First-principles data

| Crystal | Case | Theory | Remark | Result |
|---|---|---|---|---|
| hexagonal GaN | Cu_Ga center, charge 0, spin 1, about Cs symmetry, nucleus: Ga with 4 N at 1.94 to 1.96 Å, 3.23 Å from the atom with the most spin | HSE06 | the sign means little, as η is near 1 | C_Q(⁶⁹Ga) 4.43 MHz; EFG asymmetry parameter η 0.92 |
| wurtzite AlN doped with 4.17% B on the cation sites | unstressed, one Al46B2N48 SQS, +P to −P along the lowest unconstrained path located, 48 f.u. switched | r²SCAN+rVV10 | - | transition-state cell volume normalized per cation site 20.71 Å³; c/a ratio at the transition state 1.617; calculated band gap (at the transition state) 4.45 eV |
| unsupported (010) nanosheet comprising 6 cationic layers of orthorhombic Pca21-Hf0.5Zr0.5O2 | c-axis polarization, alternating hafnium and zirconium planes, H2O uptake of 1 per 27 Å² per side | r²SCAN+rVV10 | not checked against measurements | relative energy (references: bulk monoclinic P21/c and free H2O, 0 K) 306.9 meV per cation; total energy of the corresponding bulk phase relative to the bulk m-phase (P21/c) 38.7 meV per cation |
| bare Pt(111) vs. a-SiO2 (4.1 OH/nm²) | initial uptake of tricarbonyl(trimethylenemethane)ruthenium after the inhibitor acetylacetone (enol) (100 Pa; a full layer wherever it stays), at 10 Pa precursor | transition-state theory on r²SCAN+rVV10 (no better than guessing on published processes) | this method missed its lab check on sticking probabilities; first steps on ideal surfaces, not a film's selectivity; one patch of a glass that a learned potential made; the limits are for a further step that takes 1 s or no time; the reference surface relaxed to a lower form; the slab has a lower form; this approach missed its lab check on selectivity; uptake on Pt(111) may be too high | lower bound on the orders of magnitude by which uptake is faster on Pt(111) than on SiO2 at 250 °C -10.2; lower bound on the orders of magnitude by which uptake is faster on Pt(111) than on SiO2 at 350 °C -8.6; log10(uptake rate on Pt(111) / uptake rate on SiO2) at 250 °C, upper limit -8.7; log10(uptake rate on Pt(111) / uptake rate on SiO2) at 350 °C, upper limit -5.3 |